{"compound": "argon impurity at the CSL Σ7 (21-30)[0001] symmetric tilt boundary in close-packed hexagonal ruthenium", "system": "1 solute atom per 0.61 nm²", "method": "RPBE", "remark": "only its sign in r2SCAN was checked against measurements; the host has moments that may be an artifact", "Rice-Wang strengthening energy per solute atom (positive = strengthening, negative = embrittling), solute in its most stable site on either fracture surface [eV]": -6.10}
{"compound": "AlN(10-10) with one NH2 on each surface Al atom and one H on each surface N atom", "system": "Ta atom (in H7N3Ta; bonded to 3 N, and to 2 N of the surface) of the adsorbed product of the step N-H* + N-Ta(NH2)4* → (N)2Ta(NH2)3* + NH3 (earlier: TaCl5 binds at N-H and loses Cl as HCl, then NH3 replaces the grafted group's Cl with NH2, releasing HCl (four times)), 1.08 nm⁻² coverage", "method": "r2SCAN on r2SCAN+rVV10 geometries", "remark": "one NH2 had gained or lost an atom beforehand, which the equation doesn't show; the product may have lower forms", "ground-state QTAIM charge of Ta [e]": 2.50, "Bader charge on Ta in the core-hole state, including the charge of the hole [e]": 2.31, "adsorbate Bader electron gain in the core-hole state (overstates charge transfer)": 0.72}
{"compound": "IrO2", "space_group": "P42/mnm", "system": "bound P–vacancy pair, with the vacancy on the O site,, P coordination: 3 Ir + 1 O, vacancy E_f included, P ref.: PH3 with H2 evolved, O ref.: pure element", "method": "RPBE on rescaled r2SCAN geometries", "remark": "not checked against measurements", "solution energy without ZPE correction [eV]": 2.30, "ΔE_sol (with r2SCAN ZPE correction) [eV]": 2.16}
{"compound": "reactant-side complex in the gas-phase protolytic ligand exchange InF3 + CH3C(O)OH → In(CH3C(O)O)F2 + HF", "system": "2S+1 = 1", "method": "r2SCAN-D4//ωB97X-D3(BJ)", "remark": "not checked against measurements", "enthalpy relative to the separated reactants at 298 K [kJ/mol]": -157.1}
{"compound": "low quartz (SiO2)", "system": "F-for-O substitution paired with a Hf-for-Si substitution (FO–HfSi), q = 0, S = 1/2, approximately C1 symmetry", "method": "PBEsol on HSE06 geometries", "remark": "this charge is never the stable one", "total net spin on fluorine atoms [electrons]": 0.13, "total net spin on hafnium atoms [electrons]": 0.15, "total net spin on oxygen atoms [electrons]": 0.26, "total net spin on silicon atoms [electrons]": 0.46}
{"compound": "SiO2 on Si3N4", "system": "O vacancy (charge +2; 0.2 Å into the amorphous SiO2 from the interface; nearest its centre are Si at 1.6 Å, O at 1.8 Å and O at 1.8 Å) in a stack", "method": "PBEsol on HSE06 geometries", "remark": "atoms' shifts narrowly missed their lab check; one small model of the interface; the defect has rebonded away from its first site", "initial-state Si 2p binding energy shift due to the defect, for a single atom 2.8 Å from the defect centre [eV]": 1.12, "initial-state O 1s binding energy shift due to the defect, for a single atom 2.8 Å from the defect centre [eV]": 1.26, "initial-state N 1s binding energy shift due to the defect, for a single atom 2.8 Å from the defect centre [eV]": 1.11, "initial-state O 1s binding energy shift due to the defect, for a single atom 2.9 Å from the defect centre [eV]": 1.04, "initial-state N 1s binding energy shift due to the defect, for a single atom 3.0 Å from the defect centre [eV]": 1.22, "initial-state Si 2p binding energy shift due to the defect, for a single atom 3.0 Å from the defect centre [eV]": 1.47}
{"compound": "O interstitial defect in amorphous InGaZnO4, cooling rate = 270 K/ps", "system": "at a site where it rests at charge 0 as a peroxide ion, with O bonded to Zn at 2.00 Å, In at 2.09 Å, and O bonded to In at 2.12 Å, Zn at 2.27 Å, Zn at 2.32 Å", "method": "HSE06 (relaxed in HSE06)", "remark": "a learned potential made the glass; not checked against measurements, and a related check on crystals missed; one site in one model; includes a lasting rearrangement of the glass", "effective correlation energy U_eff [eV]": 0.28}
{"compound": "reaction Ni(CH2CHCH2)(Cp)* → Ni(CH2CHCH2)* + (Cp)* on Al/Ni-terminated NiAl(110) precovered with 4.3 C2H5 per nm²", "system": "slab area 0.94 × 10⁻¹⁴ cm² per cell", "method": "harmonic transition-state theory on r2SCAN+rVV10//rev-vdW-DF2", "remark": "the same calculation in rev-vdW-DF2 missed its lab check on clean surfaces' barriers; the layer rearranges into a higher form than its reference, and a lower one may exist; a lower path, on which other bonds change too, may exist; a lower path may have been missed; only an estimate, as no saddle converged; may be too fast, as any rise to the separated fragments isn't counted", "log10 of the rate constant of the forward reaction in s⁻¹ at 200 °C": -10.6, "log10 of the rate constant of the forward reaction in s⁻¹ at 300 °C": -6.6, "log10 of the rate constant of the forward reaction in s⁻¹ at 400 °C": -3.8, "log10 of the unblocked reaction probability per gas-surface encounter at 300 °C (no blocking by the layer)": -18.0}
{"compound": "GaAs", "system": "Be-for-Ga substitution paired with an As monovacancy (BeGa–VAs), charge -1, spin 1/2, about Cs symmetry, nucleus: Ga with 3 As at 2.49 Å, with the most spin", "method": "r2SCAN on HSE06 geometries", "remark": "this charge is never the stable one", "local spin population from Voronoi analysis [electrons]": 0.397}
{"compound": "BN", "space_group": "F-43m", "system": "Nb on B's site", "method": "DD-RSH-CAM", "highest thermodynamically stable charge state [e]": 2, "lowest stable defect charge state [e]": 0.00}
{"compound": "clean Ge(001)-(2×1)", "system": "reaction Si2H6(g) → Si2H5* + H* (dissociative adsorption; Si2H5 goes to the Ge atom and H to the B atom) at the two atoms of one dimer (bare Ge and bare B), slab model with a 2.56 nm² lateral cell", "method": "RPBE//r2SCAN+rVV10", "remark": "not checked against measurements; one fragment hasn't reached its own site; other bonds change too", "reaction energy ΔE, separated reactants → product [eV]": 0.08}
{"compound": "slab model of the monoclinic ZrO2 (001) surface (P21/c, free-standing, 6 cation layers)", "system": "2×1, bare, 1 Y for Zr and 1 interstitial H per cell (54 Å²), dopants in the topmost cation layer", "method": "r2SCAN+rVV10", "remark": "this method missed its lab check", "energy change on moving Y from the middle of the film to this layer (negative if favorable) [eV per Y]": -1.370}